an isolated pair of neutral Hf and Hg atoms, lowest electronic state found, the interaction energy over the bare nuclei's repulsion
functional: scalar-relativistic r2SCAN
remark: not checked against measurements; lacks spin-orbit coupling, which matters here
screening function (1.8 Å apart): 0.000240
screening function (2 Å apart): 0.000116
screening function (2.2 Å apart): 4.78e-05
screening function (2.4 Å apart): 1.23e-05
screening function (2.6 Å apart): -4.63e-06
screening function (2.8 Å apart): -1.14e-05

isolated Lu⁰–Ta⁰ atom pair, lowest-energy state found, ratio of the interatomic potential to the unscreened nuclear repulsion
functional: scalar-relativistic r2SCAN
remark: not checked against measurements
screening function (0.9 Å apart): 0.00517
screening function (1 Å apart): 0.00339